Relaxed structures from a DFT study of Si on B's site at the B core of the 30° Shockley partial in BAs (F-43m)

They can include metastable forms and reference structures, such as a clean host or a free molecule. Learned potentials proposed many of the starting structures, and made any amorphous part.

The defect in the perfect supercell (As288B287Si), relaxed in r2SCAN:
576
Lattice="17.5808 -16.5754 0 17.5808 16.5754 0 0 0 13.5337" pbc="T T T"
As 17.582 -14.502 0
B 19.535 -13.814 0
As 13.674 -11.737 0
As 19.532 -11.742 0.001
B 21.484 -11.054 0.002
B 15.628 -11.049 0
As 9.767 -8.976 -0.001
As 15.626 -8.977 0
As 21.479 -8.982 0.003
B 11.72 -8.287 -0.001
B 17.579 -8.288 0.001
B 23.432 -8.293 0.006
As 11.72 -6.215 0
As 17.576 -6.216 0.001
As 23.403 -6.218 0.018
B 7.815 -5.525 -0.001
B 13.673 -5.526 0
B 19.527 -5.525 0.003
B 25.345 -5.52 0.035
As 7.815 -3.454 0
As 13.674 -3.454 0.001
As 19.53 -3.453 0.001
As 25.381 -3.444 0.001
As 31.263 -3.446 0.005
B 3.91 -2.763 -0.001
B 9.768 -2.764 0
B 15.627 -2.764 0.001
B 21.482 -2.761 0.002
B 27.326 -2.719 0.031
As 3.908 -0.691 0
As 9.768 -0.693 0.001
As 15.628 -0.693 0.001
As 21.484 -0.689 0
As 27.337 -0.655 0.014
As 33.213 -0.686 0
B 0.004 0.001 -0.001
B 5.862 -0.002 0
B 11.721 -0.003 0.001
B 17.58 -0.001 0.001
B 23.437 0.004 0
B 29.303 0.01 0.002
As 5.86 2.069 0.001
As 11.722 2.068 0.001
As 17.582 2.07 0
As 23.439 2.076 -0.001
As 29.302 2.082 0
B 7.814 2.757 0.002
B 13.676 2.755 0.001
B 19.534 2.762 0
B 25.391 2.769 0
B 31.257 2.768 -0.001
As 7.811 4.827 0.003
As 13.679 4.825 0.002
As 19.536 4.834 -0.001
As 25.393 4.84 -0.001
B 9.767 5.515 0.003
B 15.631 5.52 0
B 21.488 5.526 -0.001
B 27.347 5.528 -0.001
As 9.763 7.586 0.009
As 15.635 7.591 0.001
As 21.49 7.598 -0.001
B 11.735 8.235 0.022
B 17.587 8.286 -0.001
B 23.442 8.289 -0.001
As 17.591 10.358 0
As 23.444 10.361 -0.001
B 13.728 11.054 0.02
As 19.538 13.122 -0.001
B 15.635 13.816 -0.001
As 11.819 10.288 0.164
B 16.605 -13.812 1.691
As 16.603 -11.74 1.692
As 22.463 -11.743 1.694
B 18.556 -11.051 1.693
B 12.697 -11.048 1.691
As 12.696 -8.977 1.692
As 18.553 -8.979 1.694
As 24.412 -8.983 1.696
B 8.791 -8.286 1.691
B 14.649 -8.287 1.692
B 20.505 -8.289 1.695
As 8.792 -6.215 1.691
As 14.648 -6.216 1.692
As 20.496 -6.216 1.698
As 26.364 -6.222 1.7
B 10.744 -5.525 1.691
B 16.601 -5.526 1.693
B 22.442 -5.523 1.705
B 28.317 -5.521 1.74
As 4.886 -3.453 1.691
As 10.744 -3.454 1.692
As 16.602 -3.455 1.693
As 22.456 -3.451 1.695
As 28.328 -3.445 1.698
B 6.839 -2.763 1.691
B 12.697 -2.764 1.692
B 18.554 -2.763 1.693
B 24.41 -2.757 1.696
B 30.281 -2.757 1.694
As 0.98 -0.689 1.691
As 6.838 -0.692 1.692
As 12.698 -0.693 1.692
As 18.556 -0.691 1.692
As 24.412 -0.684 1.694
As 30.28 -0.684 1.692
B 2.933 0 1.691
B 8.791 -0.003 1.693
B 14.651 -0.004 1.692
B 20.508 0.001 1.692
B 26.361 0.02 1.702
B 32.234 0.003 1.691
As 2.931 2.071 1.692
As 8.791 2.067 1.694
As 14.653 2.067 1.693
As 20.51 2.073 1.691
As 26.366 2.086 1.695
As 32.232 2.075 1.691
B 4.884 2.76 1.693
B 10.745 2.756 1.693
B 16.605 2.759 1.692
B 22.463 2.765 1.691
B 28.323 2.769 1.692
As 10.745 4.826 1.696
As 16.608 4.831 1.692
As 22.465 4.836 1.691
As 28.324 4.839 1.691
B 6.835 5.521 1.694
B 12.705 5.502 1.701
B 18.56 5.524 1.691
B 24.417 5.529 1.691
As 12.712 7.564 1.712
As 18.562 7.595 1.691
As 24.419 7.599 1.69
B 8.786 8.281 1.698
B 14.661 8.28 1.695
B 20.515 8.288 1.69
As 14.686 10.356 1.71
As 20.517 10.36 1.691
B 16.628 11.051 1.698
B 22.468 11.051 1.69
As 16.612 13.124 1.692
B 18.563 13.815 1.691
As 17.582 -14.503 3.383
B 19.535 -13.813 3.383
As 13.673 -11.739 3.383
As 19.533 -11.741 3.384
B 21.486 -11.051 3.385
B 15.626 -11.05 3.383
As 9.767 -8.976 3.383
As 15.625 -8.978 3.384
As 21.483 -8.98 3.385
B 11.72 -8.287 3.383
B 17.578 -8.288 3.385
B 23.437 -8.289 3.386
As 11.72 -6.215 3.383
As 17.574 -6.216 3.386
As 23.433 -6.217 3.387
B 7.816 -5.525 3.382
B 13.672 -5.526 3.384
B 19.524 -5.525 3.388
B 25.387 -5.523 3.388
As 7.815 -3.454 3.383
As 13.673 -3.455 3.384
As 19.529 -3.453 3.385
As 25.391 -3.451 3.384
As 31.26 -3.451 3.384
B 3.911 -2.762 3.383
B 9.768 -2.764 3.384
B 15.626 -2.765 3.384
B 21.482 -2.76 3.386
B 27.343 -2.757 3.385
As 3.909 -0.691 3.383
As 9.768 -0.693 3.384
As 15.628 -0.694 3.384
As 21.484 -0.688 3.384
As 27.345 -0.683 3.384
As 33.211 -0.689 3.382
B 0.003 0.001 3.382
B 5.862 -0.001 3.384
B 11.721 -0.004 3.384
B 17.58 -0.002 3.384
B 23.436 0.004 3.385
B 29.3 0.004 3.383
As 5.861 2.07 3.384
As 11.722 2.067 3.385
As 17.582 2.069 3.383
As 23.439 2.076 3.383
As 29.301 2.076 3.383
B 7.814 2.759 3.385
B 13.678 2.752 3.387
B 19.534 2.762 3.383
B 25.39 2.771 3.385
B 31.255 2.765 3.382
As 7.813 4.831 3.385
As 13.681 4.82 3.389
As 19.536 4.834 3.383
As 25.393 4.841 3.384
B 9.768 5.52 3.386
B 15.632 5.519 3.385
B 21.489 5.526 3.382
B 27.347 5.529 3.383
As 9.767 7.591 3.388
As 15.636 7.591 3.386
As 21.491 7.598 3.382
B 11.722 8.279 3.389
B 17.588 8.286 3.384
B 23.443 8.29 3.382
As 11.725 10.356 3.408
As 17.597 10.358 3.387
As 23.445 10.361 3.382
B 13.681 11.052 3.386
B 19.545 11.051 3.384
As 19.54 13.123 3.383
B 15.632 13.815 3.382
B 16.605 -13.812 5.074
As 16.603 -11.74 5.075
As 22.464 -11.742 5.076
B 18.556 -11.051 5.075
B 12.696 -11.049 5.074
As 12.696 -8.977 5.075
As 18.555 -8.979 5.076
As 24.415 -8.98 5.077
B 8.791 -8.286 5.074
B 14.649 -8.288 5.075
B 20.507 -8.288 5.076
As 8.791 -6.215 5.074
As 14.647 -6.216 5.076
As 20.505 -6.216 5.076
As 26.368 -6.217 5.076
B 10.744 -5.525 5.075
B 16.598 -5.526 5.076
B 22.458 -5.524 5.077
B 28.32 -5.522 5.075
As 4.887 -3.453 5.074
As 10.744 -3.454 5.075
As 16.601 -3.454 5.076
As 22.46 -3.452 5.076
As 28.325 -3.449 5.074
B 6.84 -2.763 5.075
B 12.697 -2.765 5.076
B 18.554 -2.762 5.076
B 24.413 -2.759 5.075
B 30.279 -2.759 5.073
As 0.98 -0.69 5.074
As 6.839 -0.692 5.075
As 12.698 -0.694 5.076
As 18.555 -0.691 5.076
As 24.414 -0.687 5.074
As 30.279 -0.687 5.073
B 2.933 0 5.074
B 8.792 -0.002 5.076
B 14.652 -0.007 5.076
B 20.507 0.002 5.075
B 26.367 0.006 5.074
B 32.233 0.002 5.073
As 2.931 2.072 5.075
As 8.791 2.069 5.076
As 14.655 2.062 5.076
As 20.51 2.073 5.075
As 26.369 2.078 5.074
As 32.232 2.074 5.074
B 4.884 2.761 5.076
B 10.745 2.758 5.076
B 16.606 2.758 5.076
B 22.462 2.766 5.074
B 28.323 2.766 5.074
As 10.746 4.829 5.077
As 16.609 4.829 5.075
As 22.464 4.837 5.074
As 28.324 4.838 5.074
B 6.836 5.523 5.077
B 12.701 5.516 5.076
B 18.561 5.523 5.075
B 24.416 5.531 5.074
As 12.703 7.588 5.076
As 18.564 7.595 5.074
As 24.418 7.601 5.074
B 8.788 8.286 5.076
B 14.656 8.285 5.075
B 20.516 8.288 5.074
As 14.661 10.358 5.074
As 20.521 10.36 5.074
B 16.614 11.051 5.073
B 22.471 11.051 5.074
As 16.61 13.123 5.073
B 18.562 13.814 5.074
As 11.726 10.357 6.741
As 17.582 -14.503 6.766
B 19.535 -13.813 6.766
As 13.673 -11.739 6.766
As 19.533 -11.741 6.767
B 21.487 -11.051 6.767
B 15.626 -11.05 6.766
As 9.767 -8.976 6.766
As 15.625 -8.978 6.767
As 21.484 -8.98 6.767
B 11.72 -8.287 6.766
B 17.578 -8.288 6.767
B 23.437 -8.288 6.767
As 11.72 -6.215 6.767
As 17.574 -6.216 6.766
As 23.433 -6.216 6.766
B 7.816 -5.525 6.766
B 13.672 -5.526 6.767
B 19.525 -5.525 6.765
B 25.388 -5.523 6.764
As 7.815 -3.454 6.767
As 13.673 -3.455 6.768
As 19.53 -3.453 6.767
As 25.391 -3.45 6.766
As 31.26 -3.451 6.762
B 3.911 -2.762 6.766
B 9.768 -2.764 6.767
B 15.626 -2.765 6.768
B 21.482 -2.76 6.765
B 27.344 -2.756 6.762
As 3.909 -0.69 6.766
As 9.768 -0.693 6.767
As 15.628 -0.694 6.768
As 21.484 -0.688 6.766
As 27.346 -0.682 6.763
As 33.211 -0.688 6.764
B 0.003 0.001 6.765
B 5.862 -0.001 6.767
B 11.721 -0.004 6.768
B 17.58 -0.002 6.768
B 23.436 0.004 6.764
B 29.3 0.005 6.763
As 5.861 2.071 6.767
As 11.722 2.067 6.767
As 17.582 2.07 6.768
As 23.439 2.076 6.765
As 29.301 2.077 6.764
B 7.815 2.76 6.768
B 13.678 2.752 6.766
B 19.534 2.762 6.767
B 25.39 2.772 6.762
B 31.255 2.765 6.765
As 7.814 4.831 6.768
As 13.681 4.82 6.763
As 19.536 4.834 6.767
As 25.393 4.841 6.764
B 9.768 5.52 6.767
B 15.632 5.519 6.766
B 21.489 5.526 6.766
B 27.347 5.529 6.765
As 9.767 7.592 6.765
As 15.637 7.591 6.763
As 21.491 7.598 6.766
B 11.722 8.28 6.763
B 17.589 8.286 6.764
B 23.443 8.29 6.766
As 17.597 10.358 6.76
As 23.445 10.361 6.766
B 13.682 11.052 6.761
B 19.546 11.051 6.763
As 19.54 13.123 6.765
B 15.632 13.815 6.764
B 22.443 -5.523 8.448
B 28.318 -5.52 8.409
As 28.328 -3.444 8.45
B 26.361 0.02 8.445
As 12.713 7.565 8.44
As 14.687 10.357 8.438
B 16.629 11.052 8.448
B 16.605 -13.812 8.457
As 16.603 -11.74 8.458
As 22.463 -11.743 8.459
B 18.556 -11.051 8.458
B 12.697 -11.048 8.457
As 12.696 -8.977 8.458
As 18.553 -8.979 8.458
As 24.413 -8.982 8.458
B 8.791 -8.286 8.458
B 14.649 -8.287 8.458
B 20.505 -8.289 8.458
As 8.792 -6.215 8.458
As 14.648 -6.216 8.459
As 20.496 -6.217 8.455
As 26.365 -6.221 8.452
B 10.744 -5.525 8.459
B 16.601 -5.526 8.459
As 4.886 -3.453 8.458
As 10.744 -3.454 8.459
As 16.602 -3.455 8.459
As 22.456 -3.45 8.457
B 6.839 -2.763 8.458
B 12.697 -2.764 8.459
B 18.555 -2.763 8.459
B 24.41 -2.757 8.454
B 30.282 -2.756 8.452
As 0.981 -0.689 8.457
As 6.838 -0.692 8.458
As 12.698 -0.693 8.46
As 18.556 -0.691 8.459
As 24.412 -0.683 8.455
As 30.28 -0.684 8.454
B 2.933 0 8.457
B 8.791 -0.003 8.459
B 14.651 -0.004 8.46
B 20.508 0.001 8.458
B 32.234 0.003 8.456
As 2.931 2.072 8.458
As 8.791 2.068 8.459
As 14.653 2.067 8.459
As 20.51 2.073 8.458
As 26.366 2.087 8.452
As 32.232 2.075 8.457
B 4.884 2.761 8.459
B 10.745 2.756 8.459
B 16.605 2.759 8.459
B 22.463 2.765 8.457
B 28.323 2.769 8.455
As 10.746 4.826 8.457
As 16.608 4.831 8.458
As 22.465 4.837 8.457
As 28.324 4.84 8.456
B 6.836 5.521 8.459
B 12.705 5.502 8.451
B 18.56 5.524 8.458
B 24.417 5.529 8.457
As 18.563 7.596 8.457
As 24.419 7.6 8.457
B 8.787 8.283 8.455
B 14.661 8.281 8.454
B 20.515 8.288 8.457
As 20.517 10.36 8.457
B 22.468 11.051 8.458
As 16.613 13.124 8.454
B 18.564 13.815 8.456
As 11.822 10.29 9.985
As 17.582 -14.502 10.149
B 19.535 -13.814 10.15
As 13.674 -11.737 10.149
B 15.628 -11.049 10.15
As 9.767 -8.976 10.149
As 21.479 -8.982 10.15
B 11.72 -8.287 10.15
B 23.432 -8.293 10.148
As 23.404 -6.218 10.136
B 7.815 -5.525 10.15
B 25.347 -5.52 10.119
As 25.382 -3.444 10.149
As 31.264 -3.445 10.14
B 3.91 -2.763 10.149
B 21.482 -2.76 10.15
B 27.327 -2.719 10.117
As 3.908 -0.691 10.15
As 21.484 -0.688 10.15
As 27.337 -0.654 10.133
As 33.214 -0.685 10.147
B 0.005 0.002 10.148
B 23.437 0.004 10.149
B 29.303 0.011 10.144
As 23.439 2.076 10.149
As 29.302 2.082 10.147
B 25.391 2.769 10.148
B 31.257 2.768 10.148
As 13.679 4.826 10.15
As 19.536 4.834 10.15
As 25.393 4.84 10.149
B 21.488 5.526 10.149
B 27.347 5.528 10.149
As 9.764 7.587 10.144
As 15.636 7.592 10.148
As 21.49 7.598 10.149
B 11.736 8.236 10.129
B 17.587 8.286 10.149
B 23.442 8.289 10.149
As 17.591 10.358 10.147
As 23.444 10.361 10.149
B 13.729 11.054 10.127
B 19.541 11.051 10.149
As 19.538 13.123 10.149
B 15.637 13.816 10.147
As 19.532 -11.742 10.15
B 21.485 -11.054 10.15
As 15.626 -8.977 10.15
B 17.579 -8.288 10.151
As 11.72 -6.215 10.15
As 17.576 -6.216 10.151
B 13.673 -5.526 10.151
B 19.528 -5.525 10.15
As 7.815 -3.453 10.15
As 13.674 -3.454 10.151
As 19.53 -3.453 10.151
B 9.768 -2.764 10.15
B 15.627 -2.764 10.151
As 9.768 -0.693 10.151
As 15.628 -0.693 10.151
B 5.862 -0.002 10.15
B 11.721 -0.003 10.151
B 17.58 -0.001 10.151
As 5.86 2.069 10.15
As 11.722 2.068 10.151
As 17.582 2.07 10.151
B 7.814 2.757 10.151
B 13.676 2.756 10.152
B 19.534 2.762 10.15
As 7.811 4.828 10.15
B 9.768 5.516 10.15
B 15.631 5.52 10.15
B 16.609 -13.807 11.841
As 22.456 -11.752 11.843
As 16.605 -11.737 11.842
B 12.697 -11.048 11.841
B 18.558 -11.049 11.842
As 12.697 -8.977 11.842
As 18.555 -8.978 11.843
As 24.391 -9.008 11.844
B 8.791 -8.286 11.841
B 14.65 -8.287 11.842
B 20.507 -8.288 11.843
As 26.175 -6.284 11.845
As 8.791 -6.215 11.841
As 14.649 -6.216 11.842
As 20.5 -6.216 11.843
B 10.744 -5.525 11.842
B 16.601 -5.526 11.843
B 22.451 -5.522 11.843
Si 28.324 -5.525 11.841
As 4.886 -3.453 11.841
As 10.744 -3.454 11.842
As 16.602 -3.454 11.843
As 22.456 -3.45 11.843
As 28.324 -3.245 11.84
B 6.839 -2.763 11.842
B 12.697 -2.764 11.843
B 18.555 -2.763 11.843
B 24.408 -2.756 11.842
B 30.317 -2.72 11.839
As 0.979 -0.691 11.841
As 6.838 -0.692 11.842
As 12.698 -0.693 11.843
As 18.556 -0.691 11.842
As 24.412 -0.683 11.841
As 30.297 -0.655 11.84
B 2.931 -0.002 11.841
B 8.792 -0.003 11.843
B 14.651 -0.004 11.843
B 20.509 0.001 11.842
B 26.364 0.012 11.84
B 32.247 0.018 11.84
As 2.928 2.068 11.842
As 8.791 2.068 11.843
As 14.653 2.067 11.843
As 20.51 2.073 11.842
As 26.368 2.083 11.841
As 32.238 2.084 11.841
B 4.881 2.755 11.842
B 10.745 2.757 11.843
B 16.605 2.759 11.842
B 22.463 2.765 11.841
B 28.324 2.767 11.84
As 10.745 4.829 11.843
As 16.607 4.831 11.842
As 22.464 4.837 11.841
As 28.324 4.839 11.841
B 6.826 5.504 11.844
B 12.701 5.514 11.843
B 18.56 5.524 11.841
B 24.417 5.528 11.841
As 12.709 7.585 11.843
As 18.562 7.596 11.841
As 24.418 7.599 11.841
B 8.764 8.236 11.843
B 14.66 8.281 11.842
B 20.514 8.288 11.841
As 14.666 10.352 11.841
As 20.517 10.36 11.841
B 16.615 11.051 11.841
B 22.468 11.051 11.841
As 16.609 13.123 11.84
B 18.562 13.813 11.84
B 19.541 11.051 13.532
